r2SCAN meta-GGA predicts that Ga4NP2As in Pmm2 has a heat of formation of -0.40 eV per atom.
MACE-MPA-0 (machine-learned potential) predicts that MgY2SnO6 in P-6m2 has an elastic modulus C44 of 68.28 GPa, a Poisson's ratio (Hill) of 0.329, an aggregate compressional wave velocity V_P of 6.520 km s⁻¹, a polycrystalline shear wave velocity of 3.289 km s⁻¹ and a Debye temperature derived from elastic moduli of 457.4 K.
r2SCAN meta-GGA predicts that tetragonal Ge2MgSc2 in P4/mbm (+0.75% shear deformation between [001] and [110]) has a theoretical band-gap energy of 0.00 eV.
DFT (PBEsol) predicts that Mg2ScPd9 in R-3m has a near-Fermi-level density of states (DOS, window half-width ≈ 0.4 eV) of 0.657 states/eV per atom.
HSE06 hybrid DFT predicts that orthorhombic SSeU in Pnma (+0.5% [100] uniaxial strain) has a total magnetic moment per atom of 0.67 μB per atom. In experiments on unstrained SSeU (PbCl2 type, Pnma), the saturation moment per atom is 0.333 μB.
r2SCAN meta-GGA gives La4ZnCd2HgSi4 in C2 (at 3 GPa) a largest Si–ligand distance in the first coordination shell of 2.558 angstrom and a volumetric strain of -3.588 %.
HSE06 hybrid DFT gives tetragonal BaIrNa2O4 in I-4m2 a V/N of 15.6 Å^3/atom.
PBEsol+SOC predicts that trigonal Co3Pt2 in P-3m1 has a near-Fermi-level density of states (DOS, window half-width ≈ 0.2 eV) of 1.441 states/eV per atom, a highest spin magnetic moment among all atomic sites of 1.887 μ_B and a largest orbital moment magnitude on any atom of 0.128 μ_B.
rev-vdW-DF2 predicts that trigonal AgGaP2Se6 in P-31c (remark: doubtful) has a m_h* (harmonic average over directions) of 1.000 mₑ.
M05-2X gives orthorhombic CdTe2Zn in Pna2_1 a theoretical E_g^dir of 4.339 eV.
vdW-DF3-opt2 gives rhombohedral Au2SeW in R-3m a near-Fermi-level density of states (DOS, window half-width ≈ 0.2 eV) of 1.365 states/eV per atom and a mean carrier speed at the Fermi energy of 2.359 10⁵ m/s.
PBEsol+DMFT predicts that CoPt3Mn4 in C2/m (remark: not the ground state) has a long-time d-shell moment in the paramagnet (maximum over sites) of 3.800 μ_B and a largest instantaneous d-shell moment m_inst of 3.915 μ_B.